First-principles data

Crystal, Space group, Case, Theory, Remark, Result
ferroelectric o-phase (Pca21) HfO2 (001) layer between two grounded Re (0001) contacts, -, "8 cation planes thick, hcp Re strained to fit the film, abrupt single-domain model, polarization counted from cubic fluorite, planes counted from the interface that the polarization points away from", r2SCAN+rVV10, not checked against measurements; the electrode is strained by up to 5.3%, mean cation Bader charge q_Bader in cation plane 7 2.65 e; mean cation Bader charge q_Bader in cation plane 8 2.35 e
4H-SiC, P63mc, "platinum replacing carbon, 4H structure, k site of the C sublattice, defect charge +2, 1e20 defects per cm³, phonon-carrier scattering excluded", HSE06 (partly with r2SCAN force constants) + T-matrix and Boltzmann transport, "the same calculation in r2SCAN missed its lab check on dopants that give free carriers; the defect's scattering is probably a little low; from a small supercell, whose images affect the defect strongly", average inverse relaxation time for phonon-defect scattering at 2 THz (force-constant change ΔK only) 0.17 ns⁻¹; average inverse relaxation time for phonon-defect scattering at 3 THz (force-constant change ΔK only) 0.97 ns⁻¹; average inverse relaxation time for phonon-defect scattering at 4 THz (force-constant change ΔK only) 5.9 ns⁻¹; average inverse relaxation time for phonon-defect scattering at 6 THz (force-constant change ΔK only) 46 ns⁻¹; average inverse relaxation time for phonon-defect scattering at 8 THz (force-constant change ΔK only) 150 ns⁻¹; average inverse relaxation time for phonon-defect scattering at 12 THz (force-constant change ΔK only) 140 ns⁻¹
"HfO2(-111) (monoclinic, hydroxylated, 2.3 terminal OH nm⁻² + 2.3 bridging OH nm⁻²)", -, "O atom (in HMoO3; bonded to H and Mo) of the adsorbed product of the step O-MoO2Cl* + H2O → O-MoO2(OH)* + HCl (earlier: MoO2Cl2 binds at O-H and loses Cl as HCl), 0.76 nm⁻² coverage", HSE06 ΔSCF on r2SCAN+rVV10 geometries, "its lab check passed, but had no case like this; the product may have lower forms", "O 1s core-level binding energy (CLBE, from the surface's pre-adsorption vacuum level, aligned to one measured peak) 537.52 eV; O 1s binding energy shift relative to the substrate peak 2.32 eV"
"CHCHCHCC(a) → CHCHCH(a) + C2(a), NiSi(111), Ni/Si termination", -, -, harmonic transition-state theory on r2SCAN+rVV10//rev-vdW-DF2, the same calculation in rev-vdW-DF2 missed its lab check on barriers, "log10(k1/s⁻¹), forward step, T = 200 °C -2.4; log10(k1/s⁻¹), forward step, T = 300 °C 0.2; log10(k1/s⁻¹), forward step, T = 400 °C 2.1; log10 kb (s⁻¹ per site, unit coverages) at 300 °C -1.6"